Calculated properties

Al2Au3CuZr2 (P3m1, no. 156); r²SCAN; E_form -0.55 eV per atom